| formula | space group | system | theory | remark | result |
|---|---|---|---|---|---|
| intermetallic PdPt | Pmmn | - | r²SCAN | - | η of the EFG at Pd 0.04; main component V$_{zz}$ of the EFG tensor at Pt 1.09 ×10²¹ V/m²; η of the EFG at Pt 0.06 |
| barium yttrium oxide Ba$_{3}$Y$_{2}$O$_{6}$ | I4/mmm | Cl-on-O substitution, 4e (0, 0, 0.3), under optimal growth conditions for forming this defect | r2SCAN with HSE06 band edges | further charges may be stable | charge-state +1 formation energy (E$_{F}$ at the VB maximum) -2.20 eV |
| calcium phosphide Ca$_{5}$P$_{3}$ | Pnma | - | r2SCAN+rVV10 | - | average volume per atom 24.6 Å³/atom |
| VPd2 on F-terminated diamond(001) | - | - | r²SCAN | - | interfacial energy per unit area (γ$_{int}$) -2.52 J/m^2 |
| Au2CuGa | P4/mmm | - | r²SCAN | - | main component V$_{zz}$ of the EFG tensor at Au -10.5 ×10²¹ V/m²; η of the EFG at Au 0.46; absolute value of eQV_zz/h at the gold nucleus 139 MHz; highest Au NQR frequency 72.2 MHz |
| potassium mercury zinc fluoride KHgZnF$_{6}$ | P$\bar{3}$1c | - | r²SCAN | - | absolute value of eQV_zz/h at the mercury nucleus 87.6 MHz; highest Hg NQR frequency 43.8 MHz |
| Mg2V2O7 | P-1 | V on Mg's site, site 2i at 0.07 0.29 0.58, in the growth that favours it most | r2SCAN with HSE06 band edges | further charges may be stable | charge-state +3 formation energy (E$_{F}$ at the VB maximum) -6.85 eV; charge-state +2 formation energy (E$_{F}$ at the VB maximum) -5.35 eV; charge-state +1 formation energy (E$_{F}$ at the VB maximum) -2.73 eV; charge-state 0 formation energy (E$_{F}$ at the VB maximum) 0.45 eV |
| palladium gold antimonide Pd$_{6}$Au$_{2}$Sb | C2/m | - | r²SCAN | - | main component V$_{zz}$ of the EFG tensor at Au -5.62 ×10²¹ V/m²; η of the EFG at Au 0.23; absolute value of eQV_zz/h at the gold nucleus 74.3 MHz; highest Au NQR frequency 37.5 MHz |
| BaPt(PO$_{4}$)$_{2}$ | C2/m | - | r²SCAN | - | square root of the per-axis mean-square displacement (MSD) of Ba at 0 K 0.041 Å; square root of the per-axis mean-square displacement (MSD) of Pt at 0 K 0.026 Å; square root of the per-axis mean-square displacement (MSD) of P at 0 K 0.039 Å; square root of the per-axis mean-square displacement (MSD) of O at 0 K 0.058 Å |
| cesium mercury telluride Cs$_{2}$HgTe$_{2}$ | I4/mmm | - | r2SCAN+rVV10 | - | main component V$_{zz}$ of the EFG tensor at Hg -68.1 ×10²¹ V/m²; η of the EFG at Hg 0.00 |
| La8Rh2IrPt | P2/m | - | r²SCAN | - | main component V$_{zz}$ of the EFG tensor at Pt -23.8 ×10²¹ V/m²; η of the EFG at Pt 0.76 |
| RbOsV2O8 | P-1 | - | HSE | - | calculated minimum direct band gap 2.04 eV |
| NaTlOsBr6 | P-31c, trigonal | osmium-189 Mössbauer spectra | r2SCAN+rVV10 | - | isomer shift δ at the Os site referred to the iridium-189 source 1.10 mm/s; quadrupole coupling eQV_zz at the Os site -26.35 mm/s; main component V$_{zz}$ of the EFG tensor at Os -37.0 ×10²¹ V/m²; η of the EFG at Os 0.00 |
| intermetallic Ca$_{2}$Pd$_{3}$AuGa$_{4}$ | P$\bar{4}$m2 | - | r²SCAN | - | main component V$_{zz}$ of the EFG tensor at Au 11.4 ×10²¹ V/m²; η of the EFG at Au 0.00 |
| MgZn2-type HfAl$_{2}$ | - | holes | r2SCAN + spin-orbit coupling | The undoped crystal's own electrons and holes change the coefficient by 10 μV/K or more up to 10²¹ per cm³ at 300 K, up to 10²¹ at 600 K and up to 10²¹ at 900 K, and the second set's often at heavier doping and lower temperature too. Those values, of which some even have their sign reversed, hang on the overlap, and on giving electrons and holes the same relaxation time. HSE06 gives these bands no gap | Seebeck coefficient (1e+19 cm⁻³ doping, 600 K) -5 μV/K |
| YPd3 on In2AsP(001) | - | - | r²SCAN | - | interfacial energy per unit area (γ$_{int}$) 0.16 J/m^2 |